First-principles data

crystal; system; functional; remark; base-10 logarithm of the uptake rate on Co(0001) relative to SiO2 at 150 °C
clean Co(0001) compared with amorphous SiO2 with an OH density of 4.1 nm⁻²; initial uptake of trimethylaluminium with no inhibitor, p_precursor = 10 Pa; transition-state theory on optB88-vdW//r²SCAN+rVV10 (no better than guessing on published processes); "r2SCAN+rVV10 missed its lab check on sticking probabilities; first steps on ideal surfaces, not a film's selectivity; one patch of a glass that a learned potential made; the slab has a lower form; this approach missed its lab check on selectivity; uptake on Co(0001) may be too high"; -0.1